Simulation summary

Task: estimate the HSE result for the (100) surface of HgP2 [Pna21] (9.8 Å film).
Answer: theoretical Eg 1.81 eV

Q: What does r2SCAN+D3(BJ)-ATM give for Sn incorporated on the Al sublattice in hexagonal cesium tetrafluoroaluminate (on 1 of 6 sublattice sites)?
A: The ΔE_sub is 6.93 eV.

Q: What does r2SCAN+D3(BJ) give for Re substituting for Ag in chalcopyrite AgInSe2 [I-42d] (1 in 10) (remark: doubtful)?
A: The ΔE_sub is 3.94 eV.

Task: estimate the HSE result for a neutral In monovacancy (next to 3 N) in As2 In5 N2 P1 [Imm2, no. 44] (30-atom supercell, referenced to the pure elements) (remark: doubtful: it includes the strain energy of another functional's geometry).
Answer: ΔEf 4.90 eV

Task: estimate the r²SCAN result for neutral Te on the P site in Ge1 La4 P1 Te2 [P2/m, no. 10] (32-atom host supercell).
Answer: density of states within about 0.4 eV of the Fermi energy 0.346 states/eV per atom

Q: What does r²SCAN give for a two-dimensional crystal of Hf2 Se6 Ta1?
A: The lattice parameter along the a axis is 3.674 Å, the unit-cell edge length b is 19.14 Å and the geometric thickness (center to center of the outermost atoms) is 3.190 Å.

Task: estimate the HSE result for Re incorporated on the Al sublattice (site 1 of 2) in monocalcium aluminate [P2₁/m, no. 11] (on 1 of 8 sublattice sites) (remark: doubtful: it includes the strain energy of another functional's geometry).
Answer: ΔE_sub 6.98 eV

Task: estimate the r²SCAN result for Hf incorporated on the Ti sublattice (next to 4 Pt, 4 Ti and 4 Zn) in Pt2 Ti3 Zn1 [Pmma, no. 51] (on 1 of 12 sublattice sites) (remark: doubtful).
Answer: cell spin magnetic moment 7.518 μ_B and largest local spin magnetic moment μ_spin 0.629 μ_B